[HSE06+D3] Zn3SiSe2F6 [P-3m1]: calculated band gap = 4.15 eV
[AM05] HfNi4Cd [F-43m, #216]: density of electronic states g(E) within roughly 0.2 eV on either side of the Fermi level = 0.702 states/eV per atom